Calculated properties

monoclinic ZrO2 in P21/c, No. 14, nearest-neighbor Y_Zr–Si_Zr pair, charge -1, atom: Y with 7 O at 2.14 to 2.39 Å, part of the defect
functional: PBEsol ΔSCF on r2SCAN geometries
remark: such values missed their lab check, which had only other elements
Y 3d core-level shift with respect to Y_Zr in the -1 charge state: 0.41 eV

interstitial O near the interface of amorphous Al2O3 on amorphous InGaZnO4, 5.0 Å into the amorphous Al2O3 from interface 2, bonded to 1 O at charge +2, bonded to 3 Al at charge -2
functional: TASK
remark: one site in one model; shallow levels aren't counted; its depth differs with its charge
equilibrium charge state for E_F = E_VBM of a-InGaZnO4: 2 e
stable charge state with the Fermi level at the conduction band minimum of a-InGaZnO4: -2 e

amorphous InZnO_x (In/Zn = 1/5), O atom (of a hydroxyl; neighbours Zn at 1.99 Å (which has 4 O), Zn at 2.04 Å (4 O), Zn at 2.07 Å (5 O); H at 0.999 Å; 1.0 Å from the defect) at interstitial H (charge +1; as a hydroxyl; nearest metals Zn at 2.3 Å, Zn at 2.4 Å, Zn at 2.6 Å, Zn at 2.7 Å and Zn at 2.8 Å)
functional: HSE06 ΔSCF on r2SCAN geometries
remark: a learned potential made the glass; includes a lasting rearrangement of the glass; without the cell's charged background, about 0.2 eV higher per unit of positive charge
ΔE_B(O 1s) with respect to the pristine-film O average: 0.89 eV

amorphous GaZnO_x (Ga/Zn = 5/1), O atom (neighbours Ga at 1.80 Å (which has 4 O), Ga at 1.84 Å (3 O); 2.34 Å from the defect) at an O vacancy (charge 0; the missing O was bonded to 3 Ga; nearest metals Ga at 1.2 Å, Ga at 1.7 Å, Ga at 2.6 Å, Ga at 3.1 Å and Ga at 3.1 Å)
functional: r2SCAN
remark: not checked against measurements; a learned potential made the glass; includes a lasting rearrangement of the glass; with the core hole its sign may differ
initial-state O 1s core-level shift (CLS) from the mean O binding energy in the defect-free film: -0.55 eV
O 1s binding energy shift without final-state effects, relative to the same atom in the absence of the defect: -0.62 eV

uncovered (110) surface of GeO2 with the rutile structure, ordered monolayer of the thiol C4H10S (R-SH → RS* + H*, R = butyl, H* on a surface anion)
functional: BEEF-vdW on rev-vdW-DF2 geometries
remark: this kind of calculation missed its lab check; sensitive to the slab's thickness; at one density or more, not every molecule is bonded to the surface; at one density or more, protons moved, so the layer isn't quite the equation's product
grafting density giving the lowest per-molecule energy (of 2.8, 3.74 and 4.2): 2.80 molecules/nm²

amorphous GaZnO_x (Ga/Zn = 1/2), O atom (neighbours Ga at 1.86 Å (which has 4 O), Ga at 1.98 Å (5 O), Zn at 2.02 Å (3 O); 2.98 Å from the defect) at an O vacancy holding one H (charge 0; as H on metal; the missing O was bonded to 1 Ga and 3 Zn; nearest metals Ga at 2.0 Å, Zn at 2.0 Å, Zn at 2.3 Å, Zn at 2.4 Å and Ga at 3.6 Å)
functional: HSE06 on r2SCAN geometries
remark: not checked against measurements; a learned potential made the glass; this form is never the stable one in HSE06
isotropic component of the ¹⁷O hyperfine tensor: -52.4 MHz
principal ¹⁷O hyperfine coupling constant of smallest magnitude: -42.5 MHz
intermediate-magnitude principal value of the ¹⁷O hyperfine tensor: -42.8 MHz
largest-magnitude principal value of the ¹⁷O hyperfine tensor: -71.9 MHz

[Co(C2H3O2)3(H2O)3]− in water, octahedral, quartet, ligand bound by 3 carboxyl O; ligand, in any protonation state: acetate
functional: B3LYP-D4/C-PCM with 12 explicit outer waters
mean cobalt–carboxyl oxygen bond length: 2.124 Å
mean Co–O(water) bond distance: 2.142 Å
count of donated hydrogen bonds to outer-sphere water: 3
number of solute–outer water hydrogen bonds with the solute as acceptor: 10

a 4-atom Mg cluster on bare monoclinic HfO2(-111), lowest form found, unreacted with the surface
functional: rev-vdW-DF2
remark: the same calculation in r2SCAN+rVV10 missed its lab check; the flat form isn't level
ΔE per atom relative to bulk metal: 0.44 eV
cohesive energy per atom of the adsorbed cluster, including its bonding to the surface, vs. free atoms (positive = bound): 0.94 eV
energy required to break up into separate 2- and 2-atom clusters on the surface: 0.85 eV